{"formula": "hexagonal iron gallium silicide (Fe₆GaSi)", "sg": "No. 187", "xc": "WC", "net magnetization [Bohr magnetons per atom]": 1.55}
{"formula": "Hg2Ge2PAs3", "sg": "P1", "xc": "HSE06", "remark": "doubtful: it includes the strain energy of another functional's geometry", "total energy minus that of the C2 configuration in which 50% of pairs are unlike [meV per atom]": 1.098}